crystal, method, shortest adsorbate-to-substrate C–Ir bond distance [angstrom], shortest adsorbate-to-substrate N–Ir bond distance [angstrom], length of the C–N bond in the adsorbed state [angstrom]
CN adsorbed on the Ir(111) surface, rev-vdW-DF2, 1.95, 2.34, 1.21